Computed values

r2SCAN+rVV10 predicts that the ligand transfer F* + SnCl4 → Cl* + SnFCl3, which hands Cl to a top Hf atom (originally bonded to 5 F and 1 O) on a-HfO2 with 6.7 F/nm² (periodic surface cell, 1.19 nm² in area) (remark: one patch of a glass that a learned potential made; the surface is metastable, as it has a lower form) has a bond length of the newly formed Cl–Hf bond in the product state of 2.35 angstrom.